DFT results

| formula | case | method | remark | specific resistance [fΩ m²] | average reflection probability R [%] | ballistic Landauer conductance per unit area [×10¹⁵ S/m²] |
|---|---|---|---|---|---|---|
| the Σ67 (337)[1-10] symmetric tilt grain boundary in fcc Ir | - | LAK + Landauer transport | the same calculation in r2SCAN missed its lab check | 0.634 | 55.8 | 0.8803 |
| the Σ13 (320)[001] symmetric tilt grain boundary in bcc W | - | LAK + Landauer transport | the same calculation in r2SCAN missed its lab check | 1.52 | 52.5 | 0.3449 |
| fcc-Rh(111)/F/fcc-Rh(111) with an interfacial F areal density of 3.6 nm⁻² | written bottom/top, close-packed rows ∥, the two leads aligned with each other | PBEsol + Landauer transport | the same calculation in r2SCAN missed its lab check on sharp joins of pure metals; an idealized interface; its magnetic state is unsure | 0.167 | 26.6 | 1.591 |